First-principles data

crystal  symmetry  case  functional  remark  result
amorphous HfO₂ film on amorphous InGaZn₄O₇  -  O vacancy with added 2 H (charge +4; 1.2 Å into the amorphous InGaZn4O7 from the interface; nearest its centre are O at 1.4 Å, H at 1.7 Å and Zn at 2.0 Å) in a stack  PBEsol on HSE06 geometries  atoms' shifts narrowly missed their lab check; one small model of the interface; includes a wider rearrangement of the stack; the passivant doesn't stay bonded at the defect  initial-state Zn 2p XPS shift produced by the defect at a single atomic site 2.8 Å from its center 0.59 eV; initial-state O 1s XPS shift produced by the defect at a single atomic site 2.9 Å from its center 1.00 eV; initial-state Ga 2p XPS shift produced by the defect at a single atomic site 3.0 Å from its center 0.60 eV; initial-state Zn 2p XPS shift produced by the defect at a single atomic site 3.2 Å from its center 0.65 eV; initial-state O 1s BE shift due to the defect for the atom with the lower of 2 distinct values 3.3 Å from its center 0.39 eV; initial-state O 1s BE shift due to the defect for the atom with the higher of 2 distinct values 3.3 Å from its center 0.69 eV
single gas-phase pair of neutral Na and V atoms  -  collision: head-on, energy: CM frame, electronic state: lowest found  scalar-relativistic ωB97M-V  not checked against measurements  apsis of the collision at 1000 eV 0.4111 Å; apsis of the collision at 3000 eV 0.2577 Å
bare Ru(0001)  -  reaction [C6H13S]* + Ru(EtCp)2 → EtCp* + [C6H13S]Ru(EtCp) (Ru(EtCp)2 = bis(ethylcyclopentadienyl)ruthenium) at a full inhibitor layer of hexanethiol (bound by HexSH → C6H13S* + ½ H2; 5.7 per nm²), 1.57 nm² cell  r2SCAN+rVV10  not checked against measurements; an inhibitor lifts off the surface, over an unknown barrier; from a constrained structure, not a true saddle  transition-state energy referenced to the reactants at infinite separation 6.42 eV; reaction barrier from the adsorbed state 6.83 eV
NO adlayer on the Rh(111) surface  -  slab cell with a surface area of 1.01 nm²  optB88-vdW//rev-vdW-DF2  -  coverage-averaged adsorption energy at 12.9/nm², per adsorbate, negative when stable -2.17 eV; coverage-averaged adsorption energy at 15.9/nm², per adsorbate, negative when stable -1.80 eV
rutile-type TiO₂ with 1 Al on the Ti sublattice and 1 F on the O sublattice per 8-formula-unit cell  -  lowest-energy configuration found, (110) film epitaxially strained to SnO₂, space group P1, axes of the ideal rutile cell with a ≤ b  DFT-PBEsol  not checked against measurements; the cell is polar, so this may be a frozen ferroelectric's response; undoped rutile TiO2 comes out much too soft; includes local shifts around the defects  ionic polarization calculated from formal charges 19.5 μC/cm²
amorphous Al₂O₃ at zero adsorbate coverage  -  reaction Al* + CH3COOH(g) → Al(CH3COO)* + H* (on O) at a top Al atom (originally bonded to 3 O), 1.11 nm² slab cell  r2SCAN+rVV10  not checked against measurements; one patch of a glass that a learned potential made  ΔE_uptake of the ligand -2.88 eV
β-silicon nitride  -  phosphorus incorporated on the nitrogen sublattice, charge -1, spin 1/2, on the N site with 3 Si at a mean 1.74 Å, about C1 symmetry, nucleus: Si with 4 N at 1.73 to 1.75 Å, 3.16 Å from the atom with the most spin  r2SCAN on HSE06 geometries  this charge is never the stable one; the isotropic part lacks core polarization  ²⁹Si isotropic hyperfine coupling constant -88.7 MHz; b(²⁹Si) (A∥ = a + 2b) -3.74 MHz
gas-phase dissociative ionization e⁻ + dmamp → (CH3)2NCH2C(CH3)2⁺ (rearranged) + O + 2 e⁻  -  parent molecule: 1-dimethylamino-2-methyl-2-propoxyl radical  CCSD(T)//ωB97X-D3(BJ)  not checked against measurements  thermochemical onset at 0 K 9.28 eV
Pd3Si-terminated Fe2P-type Pd2Si(0001) / 4 atomic planes of hcp Ru(0001) / Pd3Si-terminated Fe2P-type Pd2Si(0001) junction  -  layers given from bottom to top, coincidence supercell of 3:19:3 surface cells, strain ≤ 3.3%, close-packed directions rotated by 3° then 3° from one crystal to the next, both leads in the same orientation  DFT-r2SCAN  an idealized interface; a lower structure may exist  interlayer spacing (between the Ru and the upper Pd2Si) 2.32 Å; smallest nearest-neighbour Ru–Si separation between ruthenium and the upper Pd₂Si crystal 2.38 Å; smallest nearest-neighbour Ru–Pd separation between ruthenium and the upper Pd₂Si crystal 2.67 Å
the reaction NH3* + Cl* → NH2* + HCl* on Ni-terminated δ-Ni2Si(100) (axes b < a < c)  -  -  optB88-vdW//rev-vdW-DF2  the same calculation in rev-vdW-DF2 missed its lab check  activation energy relative to the separately adsorbed reactants 1.39 eV
zincblende silicon carbide  -  copper incorporated on the carbon sublattice  DFT-r2SCAN  the spin is unsure  unpaired electron count at charge +3 0.0; unpaired electron count at charge +2 1; on-site magnetic moment of Cu in the +2 charge state, integrated over the PAW sphere 0.15 Bohr magnetons
iridium (Ir)  Fm3̄m  freestanding 1.16-nm-thick (100)-oriented thin film, 6 atomic layers thick, top surface covered by an ordered nitrogen overlayer at 6.7 atoms nm⁻², T = 300 K, current ∥ [001]  DFT-r2SCAN  not checked against measurements; the adsorbed layer is unstable against desorbing as molecules  width-normalized ballistic conductance 20.1 G₀/nm; ballistic conductance per unit area 1.35 ×10¹⁵ S/m²; ballistic conductance per area normalized to the bulk value 0.668; bulk-normalized conductivity (CRTA, same τ as bulk) 0.407; G_bal/G_bal,clean along the same crystal direction 0.779